Crystal  Space group  Case  expt.  Theory  Remark  Result
forsterite (magnesium orthosilicate)  -  -  formation enthalpy = -520.02 kcal/mol, or -3.2215 eV/atom (298.15 K)  r2SCAN  -  heat of formation -3.1 eV/atom
triclinic lanthanum molybdenum oxide (La₄Mo₃O₁₂)  P1̄  -  -  r2SCAN+U  -  density ρ 6.93 g/cc; E_hull (compound itself excluded from the hull) 34 meV per atom
NaMg2Ta3Re2  P4/mmm  -  -  r2SCAN  -  B_0 63 GPa
orthorhombic sodium manganese aluminum oxide (NaMnAlO₄)  Pmmn  element: Na, temperature: 600, vacancies: 2  -  PET-OMat corrected by r2SCAN, by classical dynamics  -  log10 of the Na tracer diffusion coefficient (or its upper bound) at 600 K with 2% Na vacancies, from MD with a DFT-corrected potential -5.49 cm²/s; base-10 logarithm of the partial ionic conductivity of sodium at 600 K with 2% of Na sites unoccupied (value or upper bound) -0.60 log₁₀ of S/cm; activation energy for Na diffusion with 2% Na vacancies from MD with a DFT-corrected potential 0.32 eV
monoclinic samarium borate  C2/c  -  -  HSE06  4f levels left out  calculated energy gap 6.5 eV
orthorhombic magnesium beryllium telluride (MgBe₂Te₃)  Cmc2₁  -  -  QSGW  -  calculated energy gap 4.1 eV
tetragonal lithium copper tantalum sulfide (LiCu₂TaS₄)  P4̄2m  (1 0 0) face, against: water  -  band alignment (HSE06, as a correction to r2SCAN+rVV10)  -  HSE06 driving force for photocatalytic H₂ evolution at pH 7 1.50 eV; HSE06 driving force for water oxidation at pH 7 0.14 eV; limiting margin by which the HSE06 band edges straddle the water redox potentials at pH 7 0.14 eV
Lu2Ti6O15  Cmmm  -  -  HSE06  -  heat of formation -3.1 eV/atom
cubic LuPt intermetallic  Pm3̄m  -  -  r2SCAN  -  density ρ 15.57 g/cc; E_hull (compound itself excluded from the hull) 46 meV per atom; atomization energy per atom 6.34 eV/atom; electronic DOS g(E_F) 0.48 per eV per atom
orthorhombic potassium cadmium oxide (K₂CdO₂)  Pbcn  -  -  HSE06  -  calculated energy gap 2.7 eV
trigonal AlSi₂C₂N  P3m1  -  -  r2SCAN  -  shear modulus μ 171 GPa; Young's modulus E 407 GPa
Heusler ScPd2Sn  Fm-3m  -  -  r2SCAN  -  shear modulus μ 38 GPa; Young's modulus E 103 GPa
tetragonal magnesium platinum phosphide (MgPt₄P)  P4/mmm  -  -  r2SCAN  -  volume per atom 17 Å³ per atom
AlMo7Si15PO48  P1  -  -  r2SCAN+U  the magnetic order is undecided  net spin moment 0.1 μB/atom
orthorhombic copper indium telluride(1 0 0)  P2₁2₁2₁  -  -  r2SCAN+rVV10  -  surface energy γ 0.3 J/m^2
trigonal magnesium indium telluride (MgIn₄Te₄)  P3̄m1  -  -  r2SCAN+rVV10  -  degree of elongation of the equilibrium particle shape 1; flatness of the equilibrium crystal shape 1.19; percentage of total facet area from the dominant form in the equilibrium morphology 38 %; area-weighted mean surface energy from the Wulff construction 0.41 J/m^2; nanoparticle formation energy (size 5 nm) -0.383 eV/atom; Wadell sphericity of the Wulff polyhedron 0.91
LiB3N  P21/c  (110) surface  -  r2SCAN  perhaps lowered by a distortion  surface energy γ 1.4 J/m^2
Mg2Pt4Si  P4/mmm  (001) surface, another cut  -  r2SCAN  -  surface energy γ 1.7 J/m^2
rhombohedral LiAlNb₂Se₄Cl₃  R3  -  -  optB86b-vdW  -  net spin moment 0.0 μB/atom
orthorhombic copper vanadium oxide (CuVO₄)  Pbcn  -  -  r2SCAN+U  -  shear modulus μ 42 GPa; Young's modulus E 107 GPa
rhombohedral chromium vanadium oxide (Cr₁₁V₄O₂₄)  R3  -  -  HSE06  -  calculated energy gap 2.2 eV
InGaN2  Pna21  (120) surface  -  r2SCAN  -  surface energy γ 1.6 J/m^2
tetragonal Ti₇TaAu₈ intermetallic  P4mm  -  -  r2SCAN  -  B_0 165 GPa
tetragonal calcium silver chromium oxide (CaAg₂CrO₅)  I4/mcm  -  -  PBEsol  -  volume per atom 14 Å³ per atom
GaIrTe4  P2/m  -  -  r2SCAN+D4  -  net spin moment 0.0 μB/atom
Ag3RhS3  R-3c  -  -  HSE06  -  net spin moment 0.0 μB/atom
monoclinic titanium chromium carbide (TiCrC₂)  P2₁/m  -  -  r2SCAN  -  shear modulus μ 162 GPa; Young's modulus E 402 GPa
orthorhombic sodium copper arsenide (Na₂CuAs)  Cmcm  -  -  r2SCAN+rVV10  -  net spin moment 0.0 μB/atom
SrZr2N3  P63/mmc  -  -  r2SCAN  -  volume per atom 14 Å³ per atom
cubic iron platinum phosphide (FePtP₆)  Pn3̄  -  -  r2SCAN  -  heat of formation -0.5 eV/atom
monoclinic Zn₂SnGeN₄(1 1 0)  Pc  -  -  r2SCAN+rVV10  may be polar  surface energy γ 1.9 J/m^2
trigonal Dy₄O₅Se  P3̄m1  -  -  r2SCAN  -  volume per atom 15 Å³ per atom